First-principles data

wurtzite CoO(0001) with 5.7 bridging OH per nm² (a model of cobalt's native oxide) versus methylated amorphous SiO2 (a model of SiOCH), with 2.8 Si-CH3 and 1.4 OH per nm², initial uptake of bis(ethylcyclopentadienyl)ruthenium with no inhibitor, p$_{precursor}$ = 10 Pa by transition-state theory on HSE06-D3(BJ)//r2SCAN+rVV10 (no better than guessing on published processes) (remark: r2SCAN+rVV10 missed its lab check on sticking probabilities; first steps on ideal surfaces, not a film's selectivity; one patch of a glass that a learned potential made; the slab may have a lower form; this approach missed its lab check on selectivity; uptake on SiOCH may be too high; uptake on oxidised Co may be too high) → lg of the uptake rate on surface-oxidised Co relative to that on SiOCH, at 250 °C 12.1, lg of the uptake rate on surface-oxidised Co relative to that on SiOCH, at 350 °C 9.5